DFT results

## amorphous SiOₓ with x = 1.75 (modelled as Si40O70), reaction Si-O + NH3 → Si-NH2 + H-O of one molecule with one Si-O bond, at one 1.63 Å bond picked for a low transition state, with the attacked Si bonded to 4 O, and the leaving O to 2 Si at an angle of 137° to the bond
r2SCAN+rVV10 results
remark: the glass is a bond-switching model
zero-point contribution to the precursor-state energy (referenced to the gas-phase molecule and pristine glass): 0.14 eV
ΔE_ZPE at the TS (vs. free gas + empty glass): -0.02 eV
ZPE-corrected minus uncorrected reaction energy (both measured from the free gas and the empty glass): 0.08 eV

## Co substituting for Si at the coincidence interface of Si-terminated CoSi2(111) with two sheets of graphene, one antisite atom per 1.10 nm², matched at 3:7 surface cells, rotated by 10.9°, graphene strained by 0.1% and 0.1%
RPBE+D4 results
remark: the same calculation in r2SCAN missed its lab check; an idealized interface, with no sites tried inside the graphene
work-of-separation change per antisite atom, Rice–Wang, CoSi2 fracture surface (embrittling if negative): -0.05 eV

## GaN(10-10) with each topmost Ga capped by one NH2 and each topmost N by one H, etch step *Ga + *NH2 + HF(g) → *Ga-F + NH3(g) (HF turning NH2 into NH3), 0.99 nm² cell
r2SCAN+rVV10 results
remark: not checked against measurements; a barrierless path may exist; a higher saddle may lie on the way; the saddle covers only a later part of the step
kinetic barrier from the starting point of the reaction pathway: 0.54 eV
transition-state energy relative to the separated reactants: -0.65 eV

## a parallel bilayer of GaSe-type AlTe on InSe sliding from AbbA BccB to AbbA CaaC stacking, sites lettered from the bottom, anions in capitals, strained to a common lattice
HSE06-D3(BJ) on r2SCAN+rVV10 geometries results
remark: not checked against measurements
change in the electrostatic potential offset (upper vacuum plateau minus lower): 18.8 mV
switchable out-of-plane polarization P_2D (half the absolute change in dipole per area): 0.083 pC/m

## clean TiN(100) vs. a-SiO2 with 4.1 OH/nm², initial uptake of (1-ethyl-1,4-cyclohexadiene)(ethylbenzene)ruthenium after the inhibitor bis(dimethylamino)dimethylsilane (100 Pa; a full layer wherever it stays), precursor at 10 Pa
transition-state theory on optB88-vdW//r2SCAN+rVV10 (no better than guessing on published processes) results
remark: r2SCAN+rVV10 missed its lab check on sticking probabilities; first steps on ideal surfaces, not a film's selectivity; one patch of a glass that a learned potential made; the reference surface relaxed to a lower form; the slab has a lower form; this approach missed its lab check on selectivity; uptake on SiO2 is rough; uptake on TiN(100) is rough
log10(rate on TiN(100) / rate on SiO2) at 150 °C: 1.8
log10(rate on TiN(100) / rate on SiO2) at 250 °C: 1.6
log10(rate on TiN(100) / rate on SiO2) at 350 °C: 15.1

## Si(100)-(2×1), with one H on each dimer atom, trimethoxy(propyl)silane adsorbed, 1.18 nm² cell, gas at 10 Pa
transition-state theory on optB88-vdW//r2SCAN+rVV10 results
remark: not checked against measurements
log10 of the equilibrium fractional coverage of the molecular (non-dissociated) precursor state at 250 °C, ignoring its reactions: -7.8

## bare W(110) surface versus an amorphous Si3N4 surface with 4.3 NH2 per nm² and 4.3 NH per nm², initial uptake of dichlorobis(cyclopentadienyl)hafnium after the inhibitor bis(dimethylamino)dimethylsilane (100 Pa; a layer with a one-molecule gap in each cell wherever it stays), precursor at 10 Pa
transition-state theory on optB88-vdW//r2SCAN+rVV10 (no better than guessing on published processes) results
remark: r2SCAN+rVV10 missed its lab check on sticking probabilities; first steps on ideal surfaces, not a film's selectivity; one patch of a glass that a learned potential made; the reference surface relaxed to a lower form; the slab has a lower form; this approach missed its lab check on selectivity; uptake on W(110) may be too high
log10 uptake rate on W(110) minus log10 uptake rate on Si3N4 at 150 °C: 6.1

## (101)-oriented α-cristobalite SiO2 with a single-silanol surface concentration of 4.9 × 10¹⁴ cm⁻², N atom (in C9H23HfN3; bonded to 2 C and Hf; accepting an H bond from O; one of 2 alike) of the adsorbed product of the step O-Hf(NEtMe)3* + H → O-Hf(NEtMe)2(NMeCHMe)* + H2 (earlier: Hf(NEtMe)4 binds at O-H and loses NEtMe as HNEtMe), coverage 0.61 per nm²
r2SCAN+rVV10 results
remark: the product may have lower forms
d_min(N–C): 1.47 Å
longest N–C bond length: 1.48 Å
length of the N–Hf bond: 2.11 Å
H···acceptor distance of the hydrogen bond accepted from O: 1.70 Å
vertical position with respect to the top non-H surface atom prior to adsorption: 1.7 Å